First-principles data

- In2V3Ta3 [I4mm, #107]: MACE-MPA-0 (machine-learned potential) bulk modulus 153 GPa
- Ga6P2AsSb3 [P3m1], on the lattice of Al6P2AsSb3: SevenNet-l3i5 (machine-learned potential) bulk modulus 48 GPa